First-principles data

Crystal & Symmetry & Case & Theory & Energy difference ΔE with respect to the unstrained lattice [meV per atom] & ⟨σ$_{∥}$⟩ (tension positive) [GPa] \\
\hline
ordered Hf$_{0.5}$Zr$_{0.5}$O$_{2}$ & P$\bar{4}$m2 & (001) biaxial strain, ε = +1% & SevenNet-0 (machine-learned potential) & 3.756 & 5.202 \\